Simulation summary

[one-shot HSE06 on r2SCAN+rVV10 orbitals and geometries] freestanding Hf0.5Zr0.5O2 membrane with (001) faces and 4 cation layers, derived from the polar oIII polymorph (Pca2_1), Ps along c, interleaved Hf and Zr atomic layers, H⁺(ads) on the negative surface and OH⁻(ads) on the positive, 1 each per 26 Å² cell (remark: not checked against measurements): surface formation energy (mean of both faces, relative to the crystal and free H2O at 0 K) = 1.20 J m-2, energy with respect to the bulk monoclinic (P21/c) phase and isolated H2O at 0 K = 559.8 meV per cation, ΔE_bulk of the parent phase relative to the m-phase (P21/c) = 66.7 meV per cation
[r2SCAN ΔSCF on r2SCAN+rVV10 geometries] bare α-Al2O3(0001), N atom (bonded to 2 C and Hf, and to Al of the surface; one of 3 alike) of intact adsorbed Hf(NEtMe)4, coverage 0.73 per nm² (remark: its lab check passed, but had no case like this): N 1s core-level binding energy (CLBE, from the surface's pre-adsorption vacuum level, aligned to one measured peak) = 403.44 eV
[ωB97M-V//r2SCAN+rVV10] amorphous SiO2 with 4.1 OH/nm², reaction [C6H4N3]* + Ru(EtCp)2 → EtCp* + [C6H4N3]Ru(EtCp) (Ru(EtCp)2 = bis(ethylcyclopentadienyl)ruthenium) at a full inhibitor layer of benzotriazole (bound by benzotriazole + OH* → C6H4N3* + H2O; 2.1 per nm²), less one molecule per cell,, 1.45 nm² periodic slab model (remark: not checked against measurements; one patch of a glass that a learned potential made; the reference layer relaxed to a lower form; the separated products may be too high; the slab has a lower form): reaction energy to the fully separated products, referenced to the separated reactants = 2.80 eV
[DFT (r2SCAN)] H-occupied O vacancy in amorphous In-Zn oxide with In:Zn = 2:1, q = +1, H–In = 1.80 and 2.12 Å, nearest O at 2.48 Å from H (remark: a learned potential made the glass; this method's wavenumbers just missed their lab check): highest harmonic vibrational frequency of H = 1468 cm⁻¹, Bader charge of H = -0.41 e
[r2SCAN on r2SCAN+rVV10 geometries] amorphous InGaZnO4 with 6.9 OH groups/nm², surface Zn atom (bonded to 4 O; 2.5 Å below the adsorbate-free surface's top heavy atom) beside intact adsorbed InCl3, surface concentration Γ = 0.86 nm⁻² (remark: one small patch, and a learned potential made the glass; the surface is metastable, as it has a lower form; partly dissociated, with a bond stretched by over 18%; a bond of the surface opens): ground-state QTAIM charge of Zn = 1.31 e, QTAIM charge of Zn in the presence of the core hole, including the hole's charge = 1.90 e
[detailed balance with unit sticking on r2SCAN+rVV10//rev-vdW-DF2] N(CH3)3/W(110) (remark: the same calculation in rev-vdW-DF2 missed its lab check on binding energies): log10(k_des/s⁻¹) at 200 °C = 2.5, log10(k_des/s⁻¹) at 300 °C = 5.0, log10(k_des/s⁻¹) at 400 °C = 6.7
[r2SCAN on r2SCAN+rVV10 geometries] amorphous Si2N2O network, one triplet O2 molecule, passing through a ring of 5 Si, 4 N and 1 O at one cell's bottleneck, centered 1.9 Å from the nearest atom of the glass before gas insertion, closest approach O to O 2.20 Å (remark: not checked against measurements; a learned potential made the glass; the search can miss sites where the gas takes an electron or reacts; for the intact gas, which may also react with the glass; the gas is partly an ion, which semilocal DFT favours): overall permeation barrier along the optimal minimum-energy path (MEP) through the glass, referenced to the isolated gas species = 3.95 eV, overall diffusion barrier along the optimal minimum-energy path (MEP) through the glass, referenced to the lowest-energy site = 3.66 eV
[harmonic transition-state theory on optB88-vdW//rev-vdW-DF2] the reaction Ta(CH3O)3(NH3)* → Ta(CH3OH)(CH3O)2(NH2)* on N-terminated ε-TaN(10-11) (remark: the same calculation in rev-vdW-DF2 missed its lab check on barriers; the barrier may be too low, as DFT didn't follow the whole path): log10 of the rate constant of the forward reaction in s⁻¹ at 200 °C = 0.9, log10 of the rate constant of the forward reaction in s⁻¹ at 300 °C = 3.2, log10 of the rate constant of the forward reaction in s⁻¹ at 400 °C = 4.8, log10(k_rev/s⁻¹) at 300 °C = 7.9